Simulation summary

[DFT-r2SCAN] MoCrRh2 intermetallic in I4/mmm: bulk modulus = 228 GPa
[r2SCAN+U] thallium barium copper oxide Tl2Ba2CuO6 in Cmce: field gradient Vzz (Tl) = -68.8 ×10²¹ V/m², field gradient's asymmetry (Tl) = 0.18, field gradient Vzz (Ba) = 1.11 ×10²¹ V/m², field gradient's asymmetry (Ba) = 0.88, quadrupole coupling size (Ba) = 6.34 MHz, highest NQR line (Ba) = 3.56 MHz
[DFT-r2SCAN] yttrium zinc selenide Y6ZnSe5 in C2/m: resistivity times mean free path along worst axis = 30.3 ×10⁻¹⁶ Ω m²
[DFT-r2SCAN] barium calcium silicide BaCaSi in Pnma: hole mass (along b) = 0.55 m_e, hole mass (along a) = 1.2 m_e, hole mass (along c) = 2.8 m_e
[DFT-r2SCAN] NbNi3Zn2 intermetallic in P4/mmm: colour CIELAB (L*) = 80, colour CIELAB (a*) = 2, colour CIELAB (b*) = 5, colour CIELAB (C*) = 6
[DFT-r2SCAN] ThSiH in Cmcm: interband ε2 (3 eV) = 13, interband ε2 (5 eV) = 6.9
[DFT-r2SCAN] Al2Fe5SiB2 in Pm: mean Bader charge (Fe) = -0.50 e, mean Bader charge (Al) = 2.05 e, mean Bader charge (Si) = 0.11 e, mean Bader charge (B) = -0.86 e
[DFT-r2SCAN] KRuIO6 in P312: energy above hull = 21 meV/atom, cohesive energy = 3.76 eV/atom, density = 4.31 g/cm³, formation energy with spin-orbit coupling = -0.925 eV/atom
[DFT-r2SCAN] Y2WIr3 intermetallic in P63/mmc: mean Bader charge (Y) = 1.68 e, mean Bader charge (W) = 0.56 e, mean Bader charge (Ir) = -1.31 e
[DFT-r2SCAN] Cu5Ag2 in I4/mmm: reflectance (450 nm) = 63 %, reflectance (550 nm) = 69 %, reflectance (633 nm) = 79 %, reflectance (650 nm) = 81 %
[r2SCAN+rVV10 shifted to the HSE06 gap] Zr3TeCl7 in P3m1: refractive index at long wavelengths = 2.32, electronic permittivity = 5.38, refractive index at 589 nm = 2.46, birefringence at long wavelengths = 0.324, birefringence at 589 nm = 0.278, onset of direct absorption at 1 per μm = 1.29 eV
[DFT-r2SCAN] palladium copper arsenide Pd3CuAs in P21/m: reflectance (450 nm) = 54 %, reflectance (550 nm) = 57 %, reflectance (633 nm) = 58 %, reflectance (650 nm) = 59 %